Computed values

According to DFT-r2SCAN, InAlK2Sb2 (Cm) has a formation enthalpy of -0.47 eV per atom. At the PET-OMat-S (machine-learned potential) level, Ru2Ba2O7 (Fd-3m) shows an average volume per atom of 14.4 Å3/atom. According to LAK, ScPt2Hg (P4/mmm) has a formation enthalpy of -0.56 eV per atom. At the WC level, Rb2Sc2Sb2S (I4/mmm) shows a density of states within about 0.2 eV of the Fermi energy of 0.273 states/eV per atom. At the rVV10 level, WHfSe4 (P2/m) (ε_biax = +1.5% in the (001) plane) shows a density of states within about 0.2 eV of the Fermi energy of 0.606 states/eV per atom, an E(ε) − E(0) of 4.049 meV per atom and a half-trace of the in-plane stress tensor (compression negative) of 1.795 GPa. At the DFT-r2SCAN level, Cs2VBr4I2 (I4/mmm) shows a density ρ of 4.386 g/cm^3, a mean NN distance of 2.859 angstrom, a lattice constant a of 7.931 angstrom, a unit cell dimension c of 10.71 angstrom and a ⟨d⟩ from the V site to its 6 NNs of 2.577 angstrom. Experiment gives BaO (phase not stated) an electron mass of 0.86 m_e (500 to 700 K, polaron, Hall mobility). At the DFT-r2SCAN level, B8 BaO shows a CBM effective mass of 0.56 m_0. According to TM, IrZrSi (P21/m) has a density of states within about 0.4 eV of the Fermi energy of 0.549 states/eV per atom. According to r2SCAN+D3(BJ), C4H10N2O4 (Pccn) (+2% biaxial strain in (010), no Poisson relaxation) has an E(ε) − E(0) of 0.840 meV per atom and a half-trace of the in-plane stress tensor (compression negative) of 0.787 GPa. At the SevenNet-0 (machine-learned potential) level, MgPb4S3Se2 (I4mm) ([100]–[001] shear strain: +3%) shows an E(ε) − E(0) of 0.487 meV per atom and a shear stress component of 0.229 GPa. According to HLE16, Ti2SnPtS8 (P3m1) has a harmonic mean of the directional hole effective masses of 2.035 m_0. At the DFT-PBEsol level, BaTi2GaO6 (Cm) shows a formation enthalpy of -2.68 eV per atom.